| formula | space group | theory | remark | formation enthalpy [eV atom⁻¹] | experimental value |
|---|---|---|---|---|---|
| CaS3 | Pmm2 | DFT (PBEsol) | - | -0.90 | - |
| Mg₄SnSiO₈ | P3m1 | revPBE | - | -2.35 | - |
| WCu | R3̄m | DFT (PBEsol) | - | 0.42 | - |
| tetragonal PbTiO3 | P4mm | r2SCAN+rVV10 | doubtful: it relaxed to a cell whose proportions differ from the given one's by over 8% | -2.61 | formation enthalpy -1145.2 kJ/mol (tetragonal, 298 K) |
| BiScO3 | R3m | DFT (PBE) | - | -2.34 | - |
| ScTaAl₂ | Pmn2₁ | PET-OMat-S (machine-learned potential) | - | -0.19 | - |
| Ge₂Ga₂Te₅ | P3̄m1 | r2SCAN+rVV10 | - | -0.13 | - |
| Ga2O3 | R-3 | DFT-LDA | - | -2.11 | Ga2O3 (C2/m): formation enthalpy -1080 kJ/mol (298 K) |